optB88-vdW//r2SCAN+rVV10 run on amorphous SiO2 surface with an OH density of 4.1 nm⁻², reaction O-H* + MoO2Cl2 → O-MoO2Cl* + HCl at a full inhibitor layer of pivalic acid (bound by tBuCOOH + OH* → C5H9O2* + H2O; 2.8 per nm²), 1.45 nm² cell (remark: not checked against measurements; one patch of a glass that a learned potential made; the slab has a lower form) finished: transition-state energy referenced to the reactants at infinite separation = -0.03 eV, reaction barrier from the adsorbed state = 0.70 eV, energy of the adsorbed products relative to the separated reactants = -0.25 eV, reaction energy from the separated reactants to the separated products = -0.30 eV